Computed values

Cu diffusion along the coincidence interface of Ru(0001) with Ta-terminated WC-type TaN(0001), matched at 16:13 surface cells, rotated by 13.9°, TaN strained by 2.2% and 2.2% / PBEsol (remark: the same calculation in r2SCAN missed its lab check; an idealized interface; metastable, as the host can rebuild around the defect) / sum of migration energy along [21̄1̄0] and any defect formation energy 4.10 eV / sum of migration energy along [011̄0] and any defect formation energy 4.10 eV / activation energy in the easiest direction minus the bulk value -0.92 eV / difference between grain-boundary and bulk activation energies plus segregation energy (lowest-barrier direction) -1.67 eV
α-cristobalite SiO₂(101) surface with 4.9 single silanol groups per nm², band of the O-H stretch of weakly hydrogen-bonded OH bonded to Si (the lower in wavenumber of 2 such; one mode per cell) at the reacting site before the step O-SiMe3* + AlMe3 → O-AlMe2* + SiMe4 (earlier: SiMe3(NMe2) binds at O-H and loses NMe2 as HNMe2), 1.6 nm² cell / PBEsol / average bond length for the stretching mode 0.984 Å